Calculated properties

AgAlSiTe4 [I-4] / r2SCAN / energy of formation -0.29 eV per atom
Y5As4S [Immm] / r2SCAN / energy of formation -1.94 eV per atom
La4Sn2O [I4/mmm] / r2SCAN / energy of formation -1.49 eV per atom
BeHfTe [Cmcm] / optB86b-vdW / energy of formation -0.58 eV per atom
cation-ordered wurtzite Zn3WN4 / HSE06 / energy of formation -0.29 eV per atom
Nd2Zn15Ge2 [R-3m] / r2SCAN / energy of formation -0.23 eV per atom
NaTl5Pb5 [Cm] / r2SCAN / energy of formation -0.05 eV per atom
ZrNi2Zn3 [Imm2] / r2SCAN / energy of formation -0.34 eV per atom
In6Se3S2 [R-3m] / r²SCAN+rVV10 / energy of formation -0.53 eV per atom
Ag2In [P42/mnm] / r2SCAN / energy of formation -0.02 eV per atom
Sc3Sb2Se [C2/m] / r²SCAN+rVV10 / energy of formation -1.36 eV per atom
Sc3GeN2 [C2/m] / r2SCAN / energy of formation -1.65 eV per atom
Na2CuFeO4 [P2/m] / r²SCAN+U / energy of formation -1.48 eV per atom
Zr4Cu2In5 [P2/m] / r2SCAN / energy of formation -0.34 eV per atom
SrSnGeO5 [P-1] / r2SCAN / energy of formation -2.29 eV per atom
Al2S3 [I41md] / HSE06 / energy of formation -1.19 eV per atom [experiment: Al2S3 (P61): formation enthalpy = -172.9 kcal/mol (298 K, combustion microbomb calorimetry)]